Simulation summary

crystal; case; method; remark; calculated mean energy of the in-gap dopant band (VBM = 0) [eV]; calculated E_min − E_VBM for the impurity band in the gap [eV]; calculated upper limit of the impurity-induced band of gap states above the valence band maximum (VBM) [eV]; in-gap impurity band (IB) occupancy [%]; Si site-projected character of the impurity band (IB) within the bandgap [%]; combined contribution of the sites adjacent to the Si dopant to the in-gap defect band [%]
2H-MoSe2 (P63/mmc) with Si on 2.08% of the Se sites (6.7×10²⁰ cm⁻³); bulk layered crystal, periodic array of neutral dopants, at the undoped r2SCAN+rVV10 lattice, no spin-orbit coupling; TASK on r2SCAN+rVV10 geometries; not checked against measurements; 0.89; 0.83; 1.02; 0.0; 23; 28